Calculated properties

aqueous cleavage of the Hf-N bond of Hf(NH2)3-NHHf(NH2)3 (a cluster model of a nitrogen-rich nitride of Hf) by HF2⁻, 3 extra explicit H2O, [etchant] = 1 M, incoming ligand coordinates to the metal first / ωB97M-V/C-PCM//B3LYP-D4 (remark: this method missed its lab check; includes the metal's uptake of water; the metal may hold too few waters; forms with a further bridge, which can be much lower, were left out) / G_rel of intermediate 3 (bond intact, new non-H2O ligand on metal, zero at separated reactants, 25 °C) -404.0 kJ/mol / G(TS4) − G(separated reactants) for H transfer at 25 °C -352.5 kJ/mol / Gibbs energy of the fourth intermediate relative to the separated reactants, with the bond whole and a new group other than water on the metal, 25 °C -403.3 kJ/mol / ΔG of TS5 (Hf–N cleavage) vs. separated reactants at 25 °C -352.4 kJ/mol
cleavage of the Si-N bond in Si(NH2)(OH)2-NH2 (Si3N4 cluster model) by aqueous HF in the presence of H3PO4, associative reaction path, 1 M etchant as a preformed complex, 3 added explicit waters / ωB97M-V/C-PCM//B3LYP-D4 (remark: this method missed its lab check) / Gibbs free energy of the third intermediate (adduct) relative to the separated reactants at 25 °C -73.2 kJ/mol / Gibbs free energy of the fourth transition state (Si-N bond cleavage) relative to the separated reactants at 25 °C -35.7 kJ/mol / G_rel of the product complex (25 °C, reference: infinitely separated reactants) -105.5 kJ/mol
hydrolytic cleavage of the silicon–nitrogen bond of the SiBN model compound SiF3-NHBH2 by H3O⁺ in aqueous acid, 3 additional explicit H₂O, etchant at 1 mol L⁻¹, associative reaction path / PBE0-D3(BJ)/SMD//B3LYP-D4 (remark: this method missed its lab check; probably too high, as the hydronium must stay beside the bond) / Gibbs free energy of the third intermediate (adduct) relative to the separated reactants at 25 °C 52.5 kJ/mol / free-energy change at 25 °C on going from the separated reactants to the fourth transition state (in which Si–N breaks and H is transferred) 86.8 kJ/mol / G_rel of the product complex (25 °C, reference: infinitely separated reactants) 1.5 kJ/mol
Si–O bond cleavage in the silicon oxynitride cluster model Si(NH2)3-OSiH3 by H3PO4 together with H3O⁺ in aqueous solution, associative reaction path, 1 M etchant as a preformed complex, 3 added explicit waters / ωB97M-V/SMD//B3LYP-D4 (remark: this method missed its lab check) / Gibbs free energy of the third intermediate (adduct) relative to the separated reactants at 25 °C -140.0 kJ/mol / free-energy change at 25 °C on going from the separated reactants to the fourth transition state (in which Si–O breaks and H is transferred) -63.4 kJ/mol / G_rel of the product complex (25 °C, reference: infinitely separated reactants) -82.2 kJ/mol
the aqueous cleavage of the Si-Si bond of SiH(NH2)2-SiH3 (a cluster model of silicon-rich nitride) by water, 3 further explicit waters, in pure water, associative path / DLPNO-CCSD(T)/CBS//B3LYP-D4 plus ωB97M-V/SMD solvation (remark: this method missed its lab check) / Gibbs free energy of the third intermediate (adduct) relative to the separated reactants at 25 °C -16.5 kJ/mol / Gibbs energy of the fourth transition state relative to the separated reactants (Si-Si breaks, 25 °C) 13.8 kJ/mol / Gibbs free energy of INT4 relative to the separated reactants (bond broken, new group on the centre) at 25 °C -22.6 kJ/mol / relative Gibbs energy of TS5 (H transfer, 25 °C, separated reactants = 0) -13.3 kJ/mol / G_rel of the product complex (25 °C, reference: infinitely separated reactants) -119.4 kJ/mol
aqueous cleavage of the Si-N bond of Si(OPO(OH)2)(OH)2-NHSiH3 (a cluster model of nitride in phosphoric acid) by HF with H3PO4, associative reaction path, 1 M etchant as a preformed complex, 3 added explicit waters / ωB97M-V/SMD//B3LYP-D4 (remark: this method missed its lab check) / Gibbs free energy of the third intermediate (adduct) relative to the separated reactants at 25 °C -42.1 kJ/mol / Gibbs free energy of the fourth transition state (Si-N bond cleavage) relative to the separated reactants at 25 °C -10.7 kJ/mol / G_rel of the product complex (25 °C, reference: infinitely separated reactants) -86.7 kJ/mol
Si-N cleavage reaction in silicon nitride wet etching by aqueous H2PO4⁻ (model cluster Si(NH2)2(OH)-N(SiH3)2), 3 additional explicit H₂O, etchant at 1 mol L⁻¹, associative reaction path / r²SCAN-D4/SMD//B3LYP-D4 (remark: this method missed its lab check) / Gibbs free energy of the third intermediate (adduct) relative to the separated reactants at 25 °C 3.8 kJ/mol / Gibbs free energy of the fourth transition state (Si-N bond cleavage) relative to the separated reactants at 25 °C 6.4 kJ/mol / G_rel of the product complex (25 °C, reference: infinitely separated reactants) -25.4 kJ/mol
aqueous etch step in which HF breaks the Si-O bond of the Sn-silicate cluster SiF3-OSn(OH)3, 3 additional explicit H₂O, etchant at 1 mol L⁻¹, associative reaction path / r²SCAN-D4/SMD//B3LYP-D4 (remark: this method missed its lab check; includes the metal's uptake of water; the metal may hold too few waters; forms with a further bridge, which can be much lower, were left out) / Gibbs free energy of the third intermediate (adduct) relative to the separated reactants at 25 °C -61.4 kJ/mol / free-energy change at 25 °C on going from the separated reactants to the fourth transition state (in which Si–O breaks and H is transferred) -33.4 kJ/mol / G_rel of the product complex (25 °C, reference: infinitely separated reactants) -54.6 kJ/mol